When a 2D slab of PbGe2Br6 (space group C2/m) (3 layers) is calculated with r2SCAN+rVV10, the energy of cleavage is 0.20 J m-2. When a 2D slab of CuS2C2O6F6 (space group P-1) (2 layers) is calculated with r2SCAN+D3(BJ), the energy of cleavage is 0.13 J m-2. When a 2D slab of hafnium platinum sulfide (HfPt3S8) (space group C2/m) (2 layers) is calculated with r2SCAN+D3(BJ), the energy of cleavage is 0.35 J m-2. When a 2D slab of hafnium zirconium tin sulfide (HfZrSnS6) (space group R3) (3 layers) is calculated with r2SCAN+D3(BJ), the energy of cleavage is 0.33 J m-2. We ran HSE06+D3 on a 2D slab of tin selenide (SnSe2) (space group R-3m) (2 layers) and found that its energy of cleavage is 0.21 J m-2. When a 2D slab of Pt2TaS2Se4 (space group Cm) (2 layers) is calculated with rVV10, the energy of cleavage is 0.54 J m-2. When a 2D slab of In2BiSb3Te9 (space group Cm) (2 layers) is calculated with r2SCAN+D3(BJ), the energy of cleavage is 0.33 J m-2. We ran r2SCAN+D3(BJ) on a 2D slab of tin sulfide (SnS2) (space group R-3m) (3 layers) and found that its energy of cleavage is 0.30 J m-2. When a 2D slab of ScSb3Se4Te2 (space group Cm) (2 layers) is calculated with r2SCAN+D3(BJ), the energy of cleavage is 0.42 J m-2. We ran r2SCAN+D3(BJ) on a 2D slab of tin oxide (Sn3O4) (space group P21/c) (1 layer) and found that its energy of cleavage is 0.38 J m-2. When a sheet of SrI2 (space group R-3m) (2 layers) is calculated with DFT-LDA, the energy of cleavage is 0.10 J m-2. When a 2D slab of Sn2ZrS2Se4 (space group Cm) (1 layer) is calculated with PET-MAD-S 1.6+D3(BJ) (machine-learned potential), the energy of cleavage is 0.32 J m-2.